Computed values

Our DFT code (LDA) gives the Ca/Si(110) interface with an interlayer of 2 atomic layers of MgS an electron barrier height of 0.913 eV, a common logarithm of the midgap density of states (DOS) of 13.23 per eV and cm² and a separation work of 1.36 J/m2.
Our DFT code (PBE) gives Ti/MgS(2 ML)/InP(110) an electron barrier height of 0.555 eV, a common logarithm of the midgap density of states (DOS) of 12.85 per eV and cm² and a separation work of 1.12 J/m2.
Our DFT code (r²SCAN) gives the Pt/Ge(110) interface with an interlayer of 3 atomic layers of ZnSe an electron barrier height of 0.696 eV.
Our DFT code (r²SCAN) predicts that NiSi2 on Si, type A, 1/3 P in plane 0, doped to 3 × 10²⁰ cm⁻³ has an electron barrier height of 0.223 eV, a depth of EF in the slab's own bands of 0.00 eV and a log₁₀ of the contact resistivity for p-type doping of -8.46 Ω cm².
Our DFT code (PBE) predicts that Ir/MgS(3 ML)/InP(110) has an electron barrier height of 0.957 eV, a common logarithm of the midgap density of states (DOS) of 12.20 per eV and cm² and a separation work of 1.23 J/m2.
Our DFT code (LDA) predicts that the junction between rhodium and the (110) face of GaP has an electron barrier height of 1.70 eV, a common logarithm of the midgap density of states (DOS) of 14.55 per eV and cm² and a separation work of 5.91 J/m2.
VASP (PBE) predicts that the Zr₃Si₅/Si interface with 1/3 ML In in plane 1 and a doping concentration of 2.5 × 10²⁰ cm⁻³ has an electron barrier height of 0.0919 eV, a depth of EF in the slab's own bands of 0.00 eV and a log₁₀ of the contact resistivity for p-type doping of -8.42 Ω cm².
Our DFT code (PBE) predicts that Ti/P/GaP(110) has an electron barrier height of 1.58 eV and a common logarithm of the midgap density of states (DOS) of 14.52 per eV and cm².
Our DFT code (LDA) predicts that Pt/MgS(3 ML)/GaP(110) has an electron barrier height of 2.00 eV, a common logarithm of the midgap density of states (DOS) of 12.37 per eV and cm², a separation work of 1.51 J/m2 and a Fermi-level pinning factor S of 0.34.
Our DFT code (LDA) predicts that Ca/BeTe(3 ML)/GaP(110) has an electron barrier height of 1.03 eV, a common logarithm of the midgap density of states (DOS) of 13.19 per eV and cm², a separation work of 1.57 J/m2 and a Fermi-level pinning factor S of 0.32.
Our DFT code (LDA) gives Rh/MgS(3 ML)/GaP(110) an electron barrier height of 2.08 eV, a common logarithm of the midgap density of states (DOS) of 12.10 per eV and cm², a separation work of 1.59 J/m2 and a Fermi-level pinning factor S of 0.34.
Our DFT code (r²SCAN) gives Ca on 3-plane ZnS on Si(110) an electron barrier height of 0.340 eV.
Our DFT code (PBE) gives Ti on 1-plane Si on GaP(110) an electron barrier height of 1.31 eV, a common logarithm of the midgap density of states (DOS) of 14.09 per eV and cm² and a separation work of 2.74 J/m2.
Our DFT code (PBE) gives La/ZnSe(1 ML)/InP(110) an electron barrier height of 0.660 eV and a separation work of 2.32 J/m2.
Our DFT code (PBE) gives the Ag/Si(110) interface with an interlayer of 3 atomic layers of AlAs an electron barrier height of 1.02 eV, a separation work of 1.54 J/m2 and a Fermi-level pinning factor S of 0.029.
Our DFT code (LDA) predicts that Pt on 3-plane GaP on Si(110) has an electron barrier height of 0.755 eV, a common logarithm of the midgap density of states (DOS) of 13.42 per eV and cm² and a separation work of 2.16 J/m2.
Our DFT code (PBE) predicts that the Ir/As/Si(110) interface has an electron barrier height of 0.648 eV, a common logarithm of the midgap density of states (DOS) of 14.40 per eV and cm² and a separation work of 1.39 J/m2.
Our DFT code (LDA) gives Ca on 3-plane MgSe on InP(110) an electron barrier height of 0.199 eV and a separation work of 1.19 J/m2.
Our DFT code (r²SCAN) gives the Pt/Ge(110) interface with an interlayer of 3 atomic layers of ZnS an electron barrier height of 0.839 eV.
Our DFT code (LDA) predicts that Ca/ZnS(3 ML)/GaP(110) has an electron barrier height of 1.18 eV and a separation work of 1.46 J/m2.
Our DFT code (PBE) predicts that Ag/ZnSe(2 ML)/GaAs(110) has an electron barrier height of 1.22 eV, a common logarithm of the midgap density of states (DOS) of 13.75 per eV and cm² and a separation work of 0.724 J/m2.
Our DFT code (PBE) gives Ti/BeTe(2 ML)/GaAs(110) an electron barrier height of 1.07 eV and a separation work of 0.641 J/m2.
Our DFT code (r²SCAN) gives Pd/AlP(2 ML)/GaP(110) an electron barrier height of 1.71 eV.
Our DFT code (r²SCAN) gives Rh/MgS(2 ML)/InP(110) an electron barrier height of 1.00 eV.
Our DFT code (PBE) predicts that Pd/BeTe(2 ML)/InP(110) has an electron barrier height of 0.486 eV and a separation work of 0.584 J/m2.
Our DFT code (PBE) predicts that Ag/MgSe(2 ML)/GaAs(110) has an electron barrier height of 1.33 eV, a common logarithm of the midgap density of states (DOS) of 13.13 per eV and cm² and a separation work of 0.981 J/m2.
Our DFT code (LDA) predicts that the Ag/Ge(110) interface with an interlayer of 3 atomic layers of ZnSe has an electron barrier height of 0.831 eV, a separation work of 1.22 J/m2 and a Fermi-level pinning factor S of 0.19.
Our DFT code (PBE) predicts that Ca/Si(3 ML)/GaP(110) has an electron barrier height of 1.49 eV, a common logarithm of the midgap density of states (DOS) of 13.28 per eV and cm² and a separation work of 2.76 J/m2.
Our DFT code (r²SCAN) predicts that La/AlP(3 ML)/GaP(110) has an electron barrier height of 1.28 eV.
Our DFT code (LDA) gives Ca/MgS(1 ML)/InP(110) an electron barrier height of 0.125 eV and a separation work of 1.35 J/m2.
Our DFT code (LDA) gives Ti on H-passivated 3-atomic-layer ZnS on GaP(110) an electron barrier height of 1.73 eV, a common logarithm of the midgap density of states (DOS) of 12.53 per eV and cm² and a separation work of 1.77 J/m2.
Our DFT code (PBE) gives Ag/AlP(1 ML)/GaP(110) an electron barrier height of 1.72 eV, a common logarithm of the midgap density of states (DOS) of 13.96 per eV and cm², a separation work of 1.45 J/m2 and a Fermi-level pinning factor S of 0.11.